PdZn7 (Fm-3m) was studied in PET-OMAD-S (machine-learned potential), where its longitudinal speed of sound in a polycrystal equals 3.943 km/s, its transverse speed of sound in a polycrystal equals 1.578 km/s and its elastic Debye temperature equals 222.3 K.

AlAuS2 (P2/c) (under uniaxial strain of +2.25% in the [001] direction) was studied in DD-PBE0, where its computed band gap equals 1.50 eV.

C2GeSi (P-4m2) was studied in PBEsol+D3(BJ), where its computed smallest direct gap equals 1.814 eV.

BaFeP2Rh (I-4m2) (under uniaxial strain of +1% in the [001] direction) was studied in PBEsol (remark: without LO-TO splitting), where its highest zone-center phonon equals 404 cm-1.

Within HSE06, Al2Fe3GaNi3Ta3 (Imm2) is found to have a density of states within about 0.4 eV of the Fermi level of 0.184 states/eV per atom, a spin polarisation near the Fermi level of 55.43 % and a largest spin moment on one atom of 1.721 μB.

B2 ScRu (Pm-3m) was studied in PET-OMAD-S (machine-learned potential), where its shear modulus (Hill average) equals 48.80 GPa, its Young's modulus (Hill average) equals 131.3 GPa, its elastic constant C11 equals 227.2 GPa, its elastic constant C12 equals 98.07 GPa, its elastic constant C44 equals 40.43 GPa and its highest zone-centre vibration of the computed cell equals 270.1 cm⁻¹. As measured, it has a Young's modulus of 155 GPa (B2).

Within BLYP, Hf3P4Ti (P3m1) (under 5 GPa) is found to have a density of states within about 0.2 eV of the Fermi level of 0.325 states/eV per atom.

Within revTPSS, BaBr2F2Sr (P4mm) (remark: doubtful: it includes the strain energy of another functional's geometry) is found to have a formation energy of -3.18 eV/atom.

AgCuZr2 (P4/mmm) was studied in HSE06, where its density of states within about 0.2 eV of the Fermi level equals 0.848 states/eV per atom, its mean Fermi velocity equals 4.872 10⁵ m/s, its elastic constant C11 equals 76.26 GPa, its elastic constant C12 equals 130.0 GPa, its elastic constant C13 equals 96.57 GPa and its elastic constant C33 equals 139.7 GPa.

AlHfNiZn (F-43m) was studied in SevenNet-l3i5 (machine-learned potential), where its formation energy equals -0.40 eV/atom.

Cu2Ga2Se3S (C2) (at 1 GPa) was studied in PBEsol, where its volume equals 20.4 Å³/atom.

Within TASK, NaLi2BiCl6 (R3) is found to have a computed smallest direct gap of 5.431 eV.